Within TASK, ZnBr₃ in C2, #5 (keeping the CdBr₃ lattice) (remark: doubtful) is found to have a directionally averaged hole effective mass (harmonic mean) of 2.942 mₑ.